DFT results

| crystal | system | method | average nearest-neighbor distance ⟨dNN⟩ [Å] | shortest Se–neighbor distance in the first coordination shell [Å] | longest Se bond length in the first coordination shell [Å] |
|---|---|---|---|---|---|
| B4 magnesium selenide | +1.5% axial strain along [11-20] at fixed cross-section | DFT (r2SCAN) | 2.581 | 2.581 | 2.587 |